DFT results

Mg2BC2 (space group I4/mmm) by RPA@r2SCAN (remark: doubtful: it includes the strain energy of another functional's geometry) -> E_mix (ref. Mg2C3 and Mg2B3, both C2/m) -161.5 meV per atom